Within r²SCAN+rVV10, vacancy-compensated P21/c HfO2 with 12.5 cation% La and 3.12% of the O sites empty (dopants filling adjacent cation layers in sequence, layer normal along c of the polar phase) (stress-free, Hf28La4O62 cell) (remark: not checked against measurements) is found to have an average ion-clamped dielectric constant ε∞ of 4.54.
Within PBEsol ΔSCF on r²SCAN+rVV10 geometries, an N atom (in C6H14N; bonded to 2 C, and to Al of the surface) of the adsorbed product of the step SiH3(NiPr2) → SiH3* + NiPr2* on bare AlN (10-10) substrate (coverage 1.08 per nm²) (remark: its lab check passed, but had no case like this; the product may have lower forms) is found to have a N 1s core-level binding energy (CLBE, from the surface's pre-adsorption vacuum level, aligned to one measured peak) of 402.82 eV and a ΔBE(N 1s) vs. the substrate peak of 1.46 eV.
Within transition-state theory on rev-vdW-DF2, one adsorbed F atom on the bare (110) surface of RuAl (remark: the same calculation in r2SCAN+rVV10 missed its lab check on barriers) is found to have a per-path rate constant for hopping in the direction with the second-lowest barrier at 25 °C of 13 s⁻¹, a per-path rate constant for hopping in the direction with the second-lowest barrier at 100 °C of 2300 s⁻¹, a per-path rate constant for hopping in the direction with the second-lowest barrier at 250 °C of 850000 s⁻¹ and a per-path rate constant for hopping in the direction with the second-lowest barrier at 400 °C of 2.2e+07 s⁻¹.
Within ωB97X-D3(BJ), the transition state of the gas-phase reaction CoCp(CO) + Si(OOH)(OSiH3)3 → CoH(OOSi(OSiH3)3)Cp(CO) (triplet path; second reactant: a molecular model of a hydroperoxide; surface modeled: silica) is found to have an unsigned imaginary frequency νi of 734 cm^-1, a length of the extra cobalt-oxygen bond connecting the two reaction partners of 2.36 Å, a Mayer bond order (MBO) of the additional Co–O bond linking the reactants of 0.16, a Hirshfeld partial charge summed over the first reactant's atoms of 0.25 e and a net spin population on the first reactant fragment of 1.98.
Within HISS + one-dimensional multiphonon theory with HSE06 coupling, the O_N–v_N pair in β-silicon nitride (on the N site with 3 Si neighbours at a mean 1.73 Å and the N site with 3 Si neighbours at a mean 1.74 Å, net spin 0 μB at charge 0 and 1 μB at charge -1, in a metastable form at charge 0) (remark: from an extrapolated curve; such values missed their lab check badly, and real capture can be far faster) is found to have an electron capture cross section by direct multiphonon emission at 300 K for the defect in charge state 0 of 5.7e-20 cm².
Within r²SCAN+rVV10, the etch step (*O)SiF3 + CF3(g) → *O• + SiF3(CF3)(g) (CF3• breaking the last Si-O back bond, from the Si side; once the site has reacted with 2 HF) on α-cristobalite SiO2(101) surface with a coverage of 4.9 F/nm² (1.63 nm² cell) (remark: this method missed its lab check on barriers; a lower path may exist; semilocal DFT tends to lower or remove radicals' barriers) is found to have an activation energy from the adsorbed state of 2.54 eV, an E(TS) − E(separated reactants) of 2.36 eV, an E(TS) − E(adsorbed products) of 0.15 eV and an overall activation energy (maximum energy rise from any state to any later state, desorption included) of 2.82 eV.
the gas-phase reaction between WO2Cl2 and GeH2 yielding the insertion product WO2(GeH2Cl)Cl was studied in ωB97X-D3(BJ), where its entropy of the singlet transition state for step 2 of 2 relative to the separated reactants at 298 K and 1 bar equals -160.7 J/(mol K) and its zero-point energy contribution to the transition-state enthalpy relative to the separated reactants (singlet pathway, step 2 of 2) equals 13.4 kJ mol⁻¹.
An O atom (neighbours Ga at 1.87 Å (which has 4 O), Ga at 1.89 Å (4 O), Zn at 2.08 Å (4 O), Zn at 2.10 Å (4 O)) in amorphous gallium-zinc oxide (1:2 Ga:Zn) (defect-free, quenched sample 7, 1 eV broadening, energy scale calibrated to ZnO's measured peak) was studied in LAK with a full core hole on r²SCAN geometries (remark: such values missed their lab check; a learned potential made the glass), where its O K-edge XANES onset energy at σ = 0.25 Mb equals 533.00 eV, its O K-edge XAS centroid (528–548 eV) equals 538.66 eV, its oxygen K-edge absorption peak energy (1st of 3 peaks) equals 535.4 eV, its hν at the 2nd of 3 O K-edge absorption maxima equals 536.8 eV and its O K-edge XAS peak energy E_peak (3rd of 3) equals 545.2 eV.
the gas-phase dissociation PtCp2⁺ → PtCp + Cp⁺ was studied in ωB97M-V//ωB97X-D3(BJ) (remark: not checked against measurements), where its energy change on dissociation at 0 K equals 5.91 eV.
Ga_Be in α-beryllium oxide (charge -1, no free-carrier scattering, 1e20 defects/cm³, 300 K, relaxation-time approximation) was studied in PBEsol (partly with r²SCAN force constants) + T-matrix and Boltzmann transport (remark: the same calculation in r2SCAN missed its lab check on dopants that give free carriers; the defect's scattering is probably a little low), where its phonon frequency at 50% cumulative lattice thermal conductivity equals 9.5 THz and its Λph at 50% cumulative κph equals 28 nm.
The Sc_Mg–v_Mg pair in magnesium oxide (MgO) (space group Fm-3m) (charge +1, spin 1, about C2v symmetry, nucleus: O with 6 Mg at 2.08 to 2.14 Å, 2.94 Å from the atom with the most spin, mean of 4 alike) was studied in r²SCAN on HSE06 geometries (remark: HSE06, which gave the structure, may spread the hole too far), where its CQ(¹⁷O) equals -0.70 MHz and its atomic spin population (Voronoi partitioning) equals 0.035 electrons.
Within LAK on r²SCAN geometries, an In atom (bonded to 6 O; 3.73 Å from the defect) at an O vacancy holding two H (charge 0; as two H on metals; the missing O was bonded to 3 In; nearest metals In at 2.2 Å, In at 2.3 Å, In at 2.4 Å, In at 3.2 Å and In at 3.2 Å) in amorphous In2O3 (remark: such values missed their lab check, which had only other elements; a learned potential made the glass) is found to have a ¹¹⁵In NQCC (C_Q) of -104 MHz.